DFT results

Formula  Symmetry  System  Method  Remark  Specific surface energy [J/m2]
(001) Ta$_{2}$CuNaO$_{6}$ surface  P4$_{2}$/nmc  -  r²SCAN  may be polar  1.23
(121) Ga$_{2}$ZnGeP$_{4}$ surface  I$\bar{4}$  -  r²SCAN  -  0.94
BaNb4O11  P6322  (21-30) surface  r²SCAN  -  0.87
(100) MgSc$_{3}$N surface  Pm$\bar{3}$m  -  r²SCAN  -  1.27
(0001) AlCuSrSi$_{2}$S$_{7}$ surface  P3$_{1}$  -  r²SCAN  -  0.42
(10$\bar{1}$1) Zr$_{2}$Te surface  P$\bar{6}$2m  -  r²SCAN  -  0.97
(01$\bar{1}$6) V$_{4}$N surface  P3$_{1}$21  -  r²SCAN  -  2.16
(221) β-Pd$_{3}$Mg surface  -  -  r²SCAN  -  1.53
(100) AlScYLaO$_{6}$ surface  P4$_{2}$/n  -  r²SCAN  -  1.58
(10$\bar{1}$1) Ni$_{2}$Ta$_{3}$Th surface  P6/mmm  spin-unpolarized  r²SCAN  perhaps lowered by a distortion  2.10
(001) ordered Hf$_{1.5}$Zr$_{1.5}$Os surface  P4/mmm  -  r²SCAN  -  1.54
(115) Ir$_{15}$Ta$_{3}$Er$_{2}$ surface  P4/mmm  -  r²SCAN  -  2.59
(11$\bar{2}$2) Cr$_{5}$ZnS$_{6}$ surface  P$\bar{3}$1m  -  r²SCAN  -  0.54
(0001) Ni$_{11}$Ta$_{12}$B$_{10}$ surface  P$\bar{6}$m2  spin-unpolarized  r²SCAN  -  2.49
Y3Ni2RuAl3  P-62m  (21-31) surface, no spin  r²SCAN  -  1.46
(021) Hf$_{3}$P surface  Cmcm  -  r²SCAN  -  2.08
(100) inverse perovskite AlTi$_{3}$N surface  -  -  r²SCAN  -  1.80
(013) AlOs$_{2}$Ta$_{5}$Zr$_{4}$ surface  Amm2  -  r²SCAN  -  2.51
(201) BeSr$_{2}$Si$_{2}$O$_{7}$ surface  P$\bar{4}$2$_{1}$m  -  r²SCAN  -  0.99
Zr2Ta2GaB6  R-3m  (0001) surface  r²SCAN  -  2.08
(10$\bar{1}$0) SnInPt$_{2}$ surface  P$\bar{6}$m2  -  r²SCAN  -  1.00
(112) Pd$_{5}$Mg$_{2}$P$_{2}$ surface  P4/mmm  -  PBEsol  -  1.37
(10$\bar{1}$7) Ta$_{4}$CuNa$_{3}$O$_{12}$ surface  R3  -  r²SCAN  -  1.02
HoCoNi2Be2(130) slab  Cmmm, no. 65  -  r²SCAN  -  2.30
(221) Be$_{2}$RuNi$_{2}$Tm surface  Cmmm  spin-unpolarized  r²SCAN  -  2.29
ZrTa2C2  Immm  (103) surface  r²SCAN  -  2.20
(103) RuZr$_{3}$ surface  P4/mmm  -  r²SCAN  -  1.81
(331) InS surface  Fm$\bar{3}$m  -  r2SCAN+rVV10  perhaps lowered by a distortion  0.17
(10$\bar{1}$1) NbBeRbO$_{4}$ surface  P31c  -  r²SCAN  -  0.83
Hf6RuSb2  P-62m  (21-30) surface  r²SCAN  -  1.67
(010) Be$_{2}$OsNi$_{2}$Pa surface  Cmmm  spin-unpolarized  LDA  -  2.68
Sc3P  Pnma  (111) surface  r²SCAN  -  1.46